1. GaInO8V2 in C2/m: r2SCAN meta-GGA avg. NN distance at the In site (6 neighbors) 2.170 Å
2. BiGe2InTe5 in Cm: r2SCAN meta-GGA avg. NN distance at the In site (6 neighbors) 3.077 Å